Computed values

When the reaction 2 Al(CH3)3(g) + 5 MoO2Cl2(g) → Mo(s) + 4 MoOCl2(g) + 2 AlCl(g) + 6 CO(g) + 9 H2(g) is calculated with CCSD(T) with measured sublimation enthalpies, the 298 K reaction enthalpy is 13.89 eV.

We ran CCSD(T) with measured sublimation enthalpies on the reaction Ru(MeCp)2(g) + 12 (CH3)2NNH2(g) → Ru(s) + 12 CH3NCH2(g) + 12 HCN(g) + 19 H2(g) and found that its 298 K reaction enthalpy is 14.46 eV.

We ran ωB97M-V with measured sublimation enthalpies on the reaction Rh(acac)3(g) + 3/2 CH3CH2OH(g) → Rh(s) + 3 Hacac(g) + 3/2 CH3CHO(g) (Hacac: acetylacetone (enol), acac: acetylacetonate) (remark: this method missed its lab check) and found that its 298 K reaction enthalpy is -0.06 eV.